Calculated properties

With r2SCAN, we obtain for the manganese rhodium silicide MnRhSi in No. 46 a distance between the nearest rhodium and silicon atoms of 2.40 Å and a distance between the nearest manganese and silicon atoms of 2.54 Å.